Simulation summary

Compound, Symmetry, Functional, Remark, Result
FeCo3B2, Fmm2, MACE-MPA-0 (machine-learned potential), -, arithmetic mean of the Voigt and Reuss shear moduli 131.5 GPa; E_VRH 332.6 GPa; ω_max(Γ) of the simulation cell 518.6 cm-1; Poisson's ratio (Voigt–Reuss–Hill average) 0.265; longitudinal sound speed in the polycrystalline material 7.138 km/s; transverse elastic wave velocity in the polycrystal 4.039 km/s
La3Bi2Te, P-3m1, MACE-MPA-0 (machine-learned potential), -, arithmetic mean of the Voigt and Reuss shear moduli 25.94 GPa; E_VRH 65.90 GPa; elastic tensor component C11 82.85 GPa; elastic tensor component C12 26.90 GPa; elastic tensor component C13 37.01 GPa; elastic tensor component C33 63.75 GPa
KAlSTe, I212121, HSE06, -, arithmetic mean of the Voigt and Reuss shear moduli 12.06 GPa; E_VRH 31.39 GPa; Poisson's ratio (Voigt–Reuss–Hill average) 0.301; longitudinal sound speed in the polycrystalline material 3.750 km/s; transverse elastic wave velocity in the polycrystal 2.000 km/s; θ_D from elastic constants 211.6 K
Cr9CoIr2, Immm, MACE-MPA-0 (machine-learned potential), -, "arithmetic mean of the Voigt and Reuss shear moduli 94.96 GPa; E_VRH 239.4 GPa; ω_max(Γ) of the simulation cell 239.6 cm-1; E_mix (ref. Cr3Ir and Cr3Co, both Immm) 1.273 meV/atom; Poisson's ratio (Voigt–Reuss–Hill average) 0.261; longitudinal sound speed in the polycrystalline material 5.316 km/s"
Ag2GaAl6, C2/m, PET-MAD-S 1.6 (machine-learned potential), doubtful, arithmetic mean of the Voigt and Reuss shear moduli 30.63 GPa; E_VRH 82.84 GPa; Poisson's ratio (Voigt–Reuss–Hill average) 0.352; longitudinal sound speed in the polycrystalline material 5.139 km/s; transverse elastic wave velocity in the polycrystal 2.453 km/s; θ_D from elastic constants 324.5 K
Ag2SiTe3, Cc, PBEsol, -, arithmetic mean of the Voigt and Reuss shear moduli 15.17 GPa; E_VRH 41.14 GPa; Poisson's ratio (Voigt–Reuss–Hill average) 0.356; longitudinal sound speed in the polycrystalline material 3.383 km/s; transverse elastic wave velocity in the polycrystal 1.601 km/s
ordered Cu2ZnAl1.75Ga0.25, Fmm2, SevenNet-l3i5 (machine-learned potential), -, "arithmetic mean of the Voigt and Reuss shear moduli 27.86 GPa; E_VRH 76.70 GPa; ω_max(Γ) of the simulation cell 337.7 cm-1; E_mix (ref. Cu2ZnAl2 and Cu2ZnGa2, both Pmmn) -4.425 meV/atom; Poisson's ratio (Voigt–Reuss–Hill average) 0.376; longitudinal sound speed in the polycrystalline material 4.936 km/s"
Hf2Co3Ge, P63/mmc, MACE-MPA-0 (machine-learned potential), -, arithmetic mean of the Voigt and Reuss shear moduli 72.68 GPa; E_VRH 191.9 GPa; elastic tensor component C11 297.9 GPa; elastic tensor component C12 115.1 GPa; elastic tensor component C13 118.3 GPa; elastic tensor component C33 303.0 GPa
cubic tungstic oxide, -, vdW-DF-C09, -, arithmetic mean of the Voigt and Reuss shear moduli 130.2 GPa; E_VRH 332.9 GPa; elastic tensor component C11 664.4 GPa; elastic tensor component C12 43.44 GPa; elastic tensor component C44 66.12 GPa; Poisson's ratio (Voigt–Reuss–Hill average) 0.279
ordered Mg0.25Cd0.75Te, P-43m, HSE06, -, arithmetic mean of the Voigt and Reuss shear moduli 14.17 GPa; E_VRH 37.92 GPa; elastic tensor component C11 50.56 GPa; elastic tensor component C12 33.31 GPa; elastic tensor component C44 19.76 GPa; Poisson's ratio (Voigt–Reuss–Hill average) 0.338
Cu2ZnSiO4, C2/m, PBEsol, -, arithmetic mean of the Voigt and Reuss shear moduli 61.79 GPa; E_VRH 164.4 GPa; Poisson's ratio (Voigt–Reuss–Hill average) 0.331; longitudinal sound speed in the polycrystalline material 6.533 km/s; transverse elastic wave velocity in the polycrystal 3.287 km/s
Na3Ba3SbBi2, P-62m, r2SCAN, -, arithmetic mean of the Voigt and Reuss shear moduli 18.54 GPa; E_VRH 45.07 GPa; elastic tensor component C11 44.91 GPa; elastic tensor component C12 13.72 GPa; elastic tensor component C13 16.50 GPa; elastic tensor component C33 56.19 GPa
LaRhGe, P63/mmc, MACE-MPA-0 (machine-learned potential), -, arithmetic mean of the Voigt and Reuss shear moduli 18.22 GPa; E_VRH 50.64 GPa; elastic tensor component C11 127.3 GPa; elastic tensor component C12 107.1 GPa; elastic tensor component C13 51.10 GPa; elastic tensor component C33 77.16 GPa
HfVMnSi2, C2/m, PET-OMat-S (machine-learned potential), -, arithmetic mean of the Voigt and Reuss shear moduli 86.63 GPa; E_VRH 221.2 GPa; ω_max(Γ) of the simulation cell 478.6 cm-1; Poisson's ratio (Voigt–Reuss–Hill average) 0.277; longitudinal sound speed in the polycrystalline material 6.005 km/s; transverse elastic wave velocity in the polycrystal 3.336 km/s
Hf2NiGeSi, C2/m, PET-OMat-S (machine-learned potential), -, arithmetic mean of the Voigt and Reuss shear moduli 80.57 GPa; E_VRH 205.7 GPa; Poisson's ratio (Voigt–Reuss–Hill average) 0.277; longitudinal sound speed in the polycrystalline material 4.941 km/s; transverse elastic wave velocity in the polycrystal 2.745 km/s; θ_D from elastic constants 360.9 K
Zr8Ir3Rh3Co2, Cm, SevenNet-l3i5 (machine-learned potential), -, "arithmetic mean of the Voigt and Reuss shear moduli 24.33 GPa; E_VRH 69.23 GPa; ω_max(Γ) of the simulation cell 204.3 cm-1; E_mix (ref. Zr4Rh3Co and Zr4Ir3Co, both Pm) -7.756 meV/atom; Poisson's ratio (Voigt–Reuss–Hill average) 0.422; longitudinal sound speed in the polycrystalline material 4.275 km/s"
Sc2In2GaN5, C2/m, PBEsol, -, arithmetic mean of the Voigt and Reuss shear moduli 117.2 GPa; E_VRH 293.3 GPa; Poisson's ratio (Voigt–Reuss–Hill average) 0.252; longitudinal sound speed in the polycrystalline material 7.266 km/s; transverse elastic wave velocity in the polycrystal 4.186 km/s
BaAu3Si, P4/nmm, PET-MAD-S 1.6 (machine-learned potential), -, arithmetic mean of the Voigt and Reuss shear moduli 25.50 GPa; E_VRH 68.37 GPa; elastic tensor component C11 90.52 GPa; elastic tensor component C12 51.44 GPa; elastic tensor component C13 65.95 GPa; elastic tensor component C33 106.4 GPa
InAl3GaBP6, Cm, MACE-MPA-0 (machine-learned potential), -, "arithmetic mean of the Voigt and Reuss shear moduli 39.78 GPa; E_VRH 103.7 GPa; ω_max(Γ) of the simulation cell 481.7 cm-1; E_mix (ref. InGa4BP6 and InAl4BP6, both Cm) 3.233 meV/atom; Poisson's ratio (Voigt–Reuss–Hill average) 0.303; estimated Vickers hardness (empirical correlation) 6.007 GPa"
Mg2PtPd3, Cmmm, PET-OMAD-S (machine-learned potential), -, arithmetic mean of the Voigt and Reuss shear moduli 50.59 GPa; E_VRH 135.1 GPa; Poisson's ratio (Voigt–Reuss–Hill average) 0.336; longitudinal sound speed in the polycrystalline material 4.462 km/s; transverse elastic wave velocity in the polycrystal 2.219 km/s; θ_D from elastic constants 299.5 K
Ru5Rh3Pt2, P3m1, PET-OMat-S (machine-learned potential), -, arithmetic mean of the Voigt and Reuss shear moduli 102.9 GPa; E_VRH 273.2 GPa; elastic tensor component C11 436.0 GPa; elastic tensor component C12 175.6 GPa; elastic tensor component C13 173.2 GPa; elastic tensor component C33 455.9 GPa
IrCo8, I4/mmm, MACE-MPA-0 (machine-learned potential), -, arithmetic mean of the Voigt and Reuss shear moduli 112.2 GPa; E_VRH 285.3 GPa; elastic tensor component C11 383.2 GPa; elastic tensor component C12 87.00 GPa; elastic tensor component C13 155.9 GPa; elastic tensor component C33 304.4 GPa
CaLa2Zn, P4mm, PET-MAD-S 1.6 (machine-learned potential), -, arithmetic mean of the Voigt and Reuss shear moduli 13.33 GPa; E_VRH 33.96 GPa; elastic tensor component C11 40.79 GPa; elastic tensor component C12 14.50 GPa; elastic tensor component C13 20.30 GPa; elastic tensor component C33 32.95 GPa
copper zinc tin sulfide, I-42m, PBEsol, -, arithmetic mean of the Voigt and Reuss shear moduli 30.92 GPa; E_VRH 82.19 GPa; elastic tensor component C11 104.4 GPa; elastic tensor component C12 68.74 GPa; elastic tensor component C13 67.10 GPa; elastic tensor component C33 105.8 GPa